* huanzalaite (magnesium wolframate), silver atom occupying a magnesium lattice site, substituted fraction x = 1/4: PBEsol+SOC (remark: doubtful: the moment doesn't fit the electron count, so bands are partly filled on this k-mesh) net magnetic moment of the simulation cell (spin only) 0.787 μB, maximum site-projected spin moment 0.342 μB, maximum absolute local orbital moment 0.089 μB
* Mg2CdZnS4 (space group P3m1, trigonal), neutral zinc vacancy (site 2 of 2), 48-site supercell: r²SCAN net magnetic moment of the simulation cell (spin only) 1.945 μB, maximum site-projected spin moment 0.284 μB
* Cd3HgZn4S8 (space group Pm, monoclinic), gold atom occupying a zinc lattice site (site 1 of 4), substituted fraction x = 1/8: r²SCAN (remark: doubtful: the moment doesn't fit the electron count, so bands are partly filled on this k-mesh) net magnetic moment of the simulation cell (spin only) 0.728 μB, maximum site-projected spin moment 0.176 μB
* BaCeN2 (space group P6_3/mmc, hexagonal), neutral nitrogen interstitial, 32-site supercell: MS1 net magnetic moment of the simulation cell (spin only) 1.001 μB, maximum site-projected spin moment 0.195 μB
* indium orthoniobate (space group P2/c, monoclinic), platinum atom occupying an indium lattice site, substituted fraction x = 1/8: MS1 net magnetic moment of the simulation cell (spin only) 1 μB, maximum site-projected spin moment 0.543 μB
* Ag3PSe4 (space group P-43n, cubic), neutral phosphorus vacancy, 32-site supercell: MS-PBEl (remark: doubtful: the moment doesn't fit the electron count, so bands are partly filled on this k-mesh) net magnetic moment of the simulation cell (spin only) 2.409 μB, maximum site-projected spin moment 0.279 μB
* 15R-carborundum (space group R3m, rhombohedral), rhenium atom occupying a silicon lattice site (site 4 of 5), substituted fraction x = 1/35: PBEsol+SOC net magnetic moment of the simulation cell (spin only) 1.015 μB, maximum site-projected spin moment 0.701 μB, maximum absolute local orbital moment 0.023 μB
* L21 VCo2Ga, iridium atom occupying a cobalt lattice site, x_Ir = 12.5%: r²SCAN net magnetic moment of the simulation cell (spin only) 8 μB, maximum site-projected spin moment 1.297 μB
* Ba2Se3S (space group P1, triclinic), nitrogen atom occupying a sulfur lattice site, x_N = 16.7%: PBEsol net magnetic moment of the simulation cell (spin only) 1 μB, maximum site-projected spin moment 0.479 μB
* SrGeV2O8 (space group P-3, trigonal), neutral germanium-on-vanadium antisite defect, 36-site supercell: vdW-DF-cx net magnetic moment of the simulation cell (spin only) 1 μB, maximum site-projected spin moment 0.564 μB
* delafossite silver indium oxide (space group R-3m, rhombohedral), rhenium atom occupying an indium lattice site, substituted fraction x = 1/7: r²SCAN (remark: doubtful: the moment doesn't fit the electron count, so bands are partly filled on this k-mesh) net magnetic moment of the simulation cell (spin only) 3.056 μB, maximum site-projected spin moment 1.752 μB
* MgCdZn2Te4 (space group Pm), neutral Zn vacancy (site 1 of 2), 32-atom cell: LDA (remark: doubtful: the moment doesn't fit the electron count, so bands are partly filled on this k-mesh) net magnetic moment of the simulation cell (spin only) 0.630 μB, maximum site-projected spin moment 0.144 μB